rhombohedral YOCl, S_O, on 1 of 8 sublattice sites by DD-RSH-CAM -> calculated maximum gap around the Fermi energy 6.271 eV, calculated HOMO-LUMO energy gap ΔEHL 6.271 eV
stannite Cu2HgGeS4, Se_Cu, on 1 of 8 sublattice sites by DFT-HSE06 -> calculated maximum gap around the Fermi energy 0.476 eV, calculated HOMO-LUMO energy gap ΔEHL 0.000 eV [lab value: undoped Cu2HgGeS4 (high-temperature orthorhombic, Pmn21): band gap = 1.6 eV]